beta-Ga2O3 (space group C2/m), Mg on Ga's site next to a vacancy of O, in its lowest form at each charge / HSE (remark: not checked against measurements) / change in charged-state formation energy at E$_F$ = VBM, q = -1, hydrostatic ΔV/V = -1.5% -9 meV / change in charged-state formation energy at E$_F$ = VBM, q = -1, hydrostatic ΔV/V = +1.5% -3 meV / formation energy at -2% (001) biaxial strain relative to the unstrained crystal, charge state -1, Fermi level at the valence band maximum -126 meV / formation energy at +2% (001) biaxial strain relative to the unstrained crystal, charge state -1, Fermi level at the valence band maximum -35 meV / strain-induced shift in formation energy for charge state q = -1 with E$_F$ at the valence band maximum, uniaxial stress along [100], ε = -1% 44 meV / strain-induced shift in formation energy for charge state q = -1 with E$_F$ at the valence band maximum, uniaxial stress along [100], ε = +1% -50 meV
wurtzite GaN (space group P6$_3$mc), B$_\text{Ga}$–Li$_\text{Ga}$ complex, in its lowest form at each charge / HSE (remark: not checked against measurements) / change in charged-state formation energy at E$_F$ = VBM, q = -2, hydrostatic ΔV/V = -1.5% -223 meV / change in charged-state formation energy at E$_F$ = VBM, q = -2, hydrostatic ΔV/V = +1.5% 203 meV / formation energy at -2% (001) biaxial strain relative to the unstrained crystal, charge state -2, Fermi level at the valence band maximum -583 meV / formation energy at +2% (001) biaxial strain relative to the unstrained crystal, charge state -2, Fermi level at the valence band maximum 157 meV / formation energy at -1% strain under [100] uniaxial stress relative to the unstrained crystal, charge state -2, energetically most favourable orientation, Fermi level at the valence band maximum -184 meV / formation energy at +1% strain under [100] uniaxial stress relative to the unstrained crystal, charge state -2, energetically most favourable orientation, Fermi level at the valence band maximum -19 meV